Computed values

When wurtzite GaN with Li on 2.08% of the cation sites and Zr on 4.17% of the cation sites (stress-free, one quasi-random Ga45Zr2LiN48 cell) is calculated with r2SCAN+rVV10, the average Z*_Born(N) for directions perpendicular to c is -2.66 e and the mean Z*∥(N), parallel to c is -2.81 e.
When wz-Al0.75Sc0.25N with Ti and compensating vacancies on 12.5% and 4.17% of the cation lattice sites, respectively (0 GPa, Al28Sc12Ti6N48 quasirandom supercell, single configuration) is calculated with r2SCAN+rVV10, the average Z*_Born(N) for directions perpendicular to c is -2.81 e and the mean Z*∥(N), parallel to c is -3.06 e.
We ran r2SCAN+rVV10 on B and La co-doped wurtzite AlN (8.33% and 8.33% of cation sites, respectively) (0 GPa, Al40B4La4N48 quasirandom supercell, single configuration) and found that its average Z*_Born(N) for directions perpendicular to c is -2.66 e and its mean Z*∥(N), parallel to c is -2.82 e.
We ran r2SCAN+rVV10 on Ga and Y co-doped wurtzite AlN (16.7% and 16.7% of cation sites, respectively) (0 GPa, Al32Ga8Y8N48 quasirandom supercell, single configuration) and found that its average Z*_Born(N) for directions perpendicular to c is -2.70 e and its mean Z*∥(N), parallel to c is -2.82 e.
When B-doped wurtzite Al0.75Sc0.25N with B on 8.33% of cation sites (0 GPa, Al32Sc12B4N48 quasirandom supercell, single configuration) is calculated with r2SCAN+rVV10, the average Z*_Born(N) for directions perpendicular to c is -2.69 e and the mean Z*∥(N), parallel to c is -2.87 e.
When wurtzite Al0.67Sc0.33N with Mg on 8.33% of the cation sites and O on 8.33% of the anion sites (0 GPa, Al28Sc16Mg4N44O4 quasirandom supercell, single configuration) is calculated with r2SCAN+rVV10, the average Z*_Born(N) for directions perpendicular to c is -2.74 e, the mean Z*∥(N), parallel to c is -2.90 e, the average Z*_Born(O) for directions perpendicular to c is -2.28 e and the mean Z*∥(O), parallel to c is -2.51 e.
We ran r2SCAN+rVV10 on Mg and Hf co-doped wurtzite AlN (16.7% and 16.7% of cation sites, respectively) (0 GPa, Al32Mg8Hf8N48 quasirandom supercell, single configuration) and found that its average Z*_Born(N) for directions perpendicular to c is -2.63 e and its mean Z*∥(N), parallel to c is -2.83 e.
We ran r2SCAN+rVV10 on wurtzite Al0.75Sc0.25N with La on 16.7% of the cation sites ((0001) film at 0% biaxial strain, one quasi-random Al28Sc12La8N48 cell) and found that its average Z*_Born(N) for directions perpendicular to c is -2.98 e and its mean Z*∥(N), parallel to c is -3.08 e.
When Be and Hf co-doped wurtzite AlN (12.5% and 12.5% of cation sites, respectively) (0 GPa, Al36Be6Hf6N48 quasirandom supercell, single configuration) is calculated with r2SCAN+rVV10, the average Z*_Born(N) for directions perpendicular to c is -2.61 e and the mean Z*∥(N), parallel to c is -2.84 e.
We ran r2SCAN+rVV10 on wurtzite Al0.67Sc0.33N with Mg on 18.8% of the cation sites and compensating vacancies on 6.25% of the N sites (stress-free, one quasi-random Al23Sc16Mg9N45 cell) and found that its average Z*_Born(N) for directions perpendicular to c is -2.71 e and its mean Z*∥(N), parallel to c is -2.87 e.
We ran r2SCAN+rVV10 on wurtzite Al0.75Sc0.25N with Zn on 4.17% of the cation sites and O on 4.17% of the anion sites (stress-free, one quasi-random Al34Sc12Zn2N46O2 cell) and found that its average Z*_Born(N) for directions perpendicular to c is -2.69 e, its mean Z*∥(N), parallel to c is -2.84 e, its average Z*_Born(O) for directions perpendicular to c is -2.40 e and its mean Z*∥(O), parallel to c is -2.56 e.
When Ga and Y co-doped wurtzite AlN (12.5% and 12.5% of cation sites, respectively) (0 GPa, Al36Ga6Y6N48 quasirandom supercell, single configuration) is calculated with r2SCAN+rVV10, the average Z*_Born(N) for directions perpendicular to c is -2.66 e and the mean Z*∥(N), parallel to c is -2.79 e.
We ran r2SCAN+rVV10 on Be and Sn co-doped wurtzite AlN (12.5% and 12.5% of cation sites, respectively) (0 GPa, Al36Be6Sn6N48 quasirandom supercell, single configuration) and found that its average Z*_Born(N) for directions perpendicular to c is -2.54 e and its mean Z*∥(N), parallel to c is -2.71 e.
When wurtzite Al0.83Sc0.17N with Ga on 50% of the cation sites (stress-free, one quasi-random Ga24Al16Sc8N48 cell) is calculated with r2SCAN+rVV10, the average Z*_Born(N) for directions perpendicular to c is -2.69 e and the mean Z*∥(N), parallel to c is -2.83 e.
We ran r2SCAN+rVV10 on Ca and Ti co-doped wurtzite GaN (16.7% and 16.7% of cation sites, respectively) (0 GPa, Ga32Ca8Ti8N48 quasirandom supercell, single configuration) and found that its average Z*_Born(N) for directions perpendicular to c is -2.79 e and its mean Z*∥(N), parallel to c is -2.90 e.
When Mg and Zr co-doped wurtzite AlN (16.7% and 16.7% of cation sites, respectively) ((0001)-oriented film at +1% biaxial strain, single Al32Mg8Zr8N48 special quasirandom structure) is calculated with r2SCAN+rVV10, the average Z*_Born(N) for directions perpendicular to c is -2.69 e and the mean Z*∥(N), parallel to c is -2.89 e.
We ran r2SCAN+rVV10 on wurtzite AlN with Ca on 8.33% of the cation sites and Hf on 8.33% of the cation sites (stress-free, one quasi-random Al40Ca4Hf4N48 cell) and found that its average Z*_Born(N) for directions perpendicular to c is -2.62 e and its mean Z*∥(N), parallel to c is -2.80 e.
We ran r2SCAN+rVV10 on Ca and Ta co-doped wurtzite AlN (16.7% and 8.33% of cation sites, respectively) (0 GPa, Al36Ca8Ta4N48 quasirandom supercell, single configuration) and found that its average Z*_Born(N) for directions perpendicular to c is -2.64 e and its mean Z*∥(N), parallel to c is -2.76 e.
We ran r2SCAN+rVV10 on wurtzite GaN with Zn on 16.7% of the cation sites and Sn on 16.7% of the cation sites (stress-free, one quasi-random Ga32Zn8Sn8N48 cell) and found that its average Z*_Born(N) for directions perpendicular to c is -2.66 e and its mean Z*∥(N), parallel to c is -2.80 e.
When Mg and Zr co-doped wurtzite AlN (12.5% and 12.5% of cation sites, respectively) (0 GPa, Al36Mg6Zr6N48 quasirandom supercell, single configuration) is calculated with r2SCAN+rVV10, the average Z*_Born(N) for directions perpendicular to c is -2.65 e and the mean Z*∥(N), parallel to c is -2.84 e.
When Sr and Ge co-doped wurtzite AlN (8.33% and 8.33% of cation sites, respectively) (0 GPa, Al40Sr4Ge4N48 quasirandom supercell, single configuration) is calculated with r2SCAN+rVV10, the average Z*_Born(N) for directions perpendicular to c is -2.58 e and the mean Z*∥(N), parallel to c is -2.72 e.
We ran r2SCAN+rVV10 on Zn and Si co-doped wurtzite AlN (8.33% and 8.33% of cation sites, respectively) ((0001)-oriented film at -3% biaxial strain, single Al40Zn4Si4N48 special quasirandom structure) and found that its average Z*_Born(N) for directions perpendicular to c is -2.52 e and its mean Z*∥(N), parallel to c is -2.67 e.
When Mg and Ta co-doped wurtzite AlN (16.7% and 8.33% of cation sites, respectively) ((0001)-oriented film at -2% biaxial strain, single Al36Mg8Ta4N48 special quasirandom structure) is calculated with r2SCAN+rVV10, the average Z*_Born(N) for directions perpendicular to c is -2.55 e and the mean Z*∥(N), parallel to c is -2.71 e.
When Li and P co-doped wurtzite AlN (16.7% and 16.7% of cation sites, respectively) (0 GPa, Al32Li8P8N48 quasirandom supercell, single configuration) is calculated with r2SCAN+rVV10, the average Z*_Born(N) for directions perpendicular to c is -2.49 e and the mean Z*∥(N), parallel to c is -2.59 e.
When wurtzite Al0.67Sc0.33N with Y on 8.33% of the cation sites (stress-free, one quasi-random Al28Sc16Y4N48 cell) is calculated with r2SCAN+rVV10, the average Z*_Born(N) for directions perpendicular to c is -2.83 e and the mean Z*∥(N), parallel to c is -2.97 e.
When La-doped wurtzite Al0.67Sc0.33N with La on 2.08% of cation sites (0 GPa, Al31Sc16LaN48 quasirandom supercell, single configuration) is calculated with r2SCAN+rVV10, the average Z*_Born(N) for directions perpendicular to c is -2.79 e and the mean Z*∥(N), parallel to c is -2.95 e.
We ran r2SCAN+rVV10 on Al-doped wurtzite Ga0.75Sc0.25N with Al on 16.7% of cation sites (0 GPa, Ga28Sc12Al8N48 quasirandom supercell, single configuration) and found that its average Z*_Born(N) for directions perpendicular to c is -2.75 e and its mean Z*∥(N), parallel to c is -2.90 e.
We ran r2SCAN+rVV10 on wurtzite AlN with Zn on 4.17% of the cation sites and Zr on 4.17% of the cation sites (stress-free, one quasi-random Al44Zn2Zr2N48 cell) and found that its average Z*_Born(N) for directions perpendicular to c is -2.57 e and its mean Z*∥(N), parallel to c is -2.74 e.
We ran r2SCAN+rVV10 on wurtzite Al0.75Sc0.25N with Be on 2.08% of the cation sites and O on 2.08% of the anion sites (0 GPa, Al35Sc12BeN47O quasirandom supercell, single configuration) and found that its average Z*_Born(N) for directions perpendicular to c is -2.69 e, its mean Z*∥(N), parallel to c is -2.86 e, its average Z*_Born(O) for directions perpendicular to c is -2.24 e and its mean Z*∥(O), parallel to c is -2.45 e.
We ran r2SCAN+rVV10 on wurtzite AlN with Zn on 16.7% of the cation sites and Zr on 16.7% of the cation sites ((0001) film at +1% biaxial strain, one quasi-random Al32Zn8Zr8N48 cell) and found that its average Z*_Born(N) for directions perpendicular to c is -2.72 e and its mean Z*∥(N), parallel to c is -2.91 e.
When wz-Al0.75Sc0.25N with Hf and compensating vacancies on 18.8% and 6.25% of the cation lattice sites, respectively (0 GPa, Al24Sc12Hf9N48 quasirandom supercell, single configuration) is calculated with r2SCAN+rVV10, the average Z*_Born(N) for directions perpendicular to c is -2.84 e and the mean Z*∥(N), parallel to c is -3.28 e.
We ran r2SCAN+rVV10 on Sr and Si co-doped wurtzite GaN (4.17% and 4.17% of cation sites, respectively) (0 GPa, Ga44Sr2Si2N48 quasirandom supercell, single configuration) and found that its average Z*_Born(N) for directions perpendicular to c is -2.66 e and its mean Z*∥(N), parallel to c is -2.78 e.